With a learned potential (on structures that it relaxed and DFT didn't), we obtain for alpha-zinc orthovanadate (ion: H, by: interstitial, directions: 3) a migration barrier for interstitial H in all three directions, by a learned potential of 0.903 eV.
With a learned potential (on structures that it relaxed and DFT didn't), we obtain for Sc<sub>3</sub>Al<sub>5</sub>O<sub>12</sub> [Ia-3d] (ion: H, by: interstitial, directions: 3) a migration barrier for interstitial H in all three directions, by a learned potential of 0.743 eV.
Calculations on wolframite indium tantalate (ion: H, by: interstitial, directions: 3) with a learned potential (on structures that it relaxed and DFT didn't) yield a migration barrier for interstitial H in all three directions, by a learned potential of 1.190 eV.
With a learned potential (on structures that it relaxed and DFT didn't), we obtain for SrGa<sub>2</sub>B<sub>2</sub>O<sub>7</sub> [Cmcm] (ion: H, by: interstitial, directions: 3) a migration barrier for interstitial H in all three directions, by a learned potential of 0.53 eV.